Computed values

| Formula | Symmetry | Case | Functional | Result |
|---|---|---|---|---|
| AlGaNAs | Pmm2 | Pmm2 ordered phase, 67% dissimilar pairs | r2SCAN | density of states within about 0.4 eV of the Fermi energy 0.116 states/eV per atom; E − E(Pmm2 order, 44% unlike pairs) -5.186 meV/atom |
| ZrTaGaC | P6_3mc | - | r2SCAN | density of states within about 0.4 eV of the Fermi energy 0.304 states/eV per atom |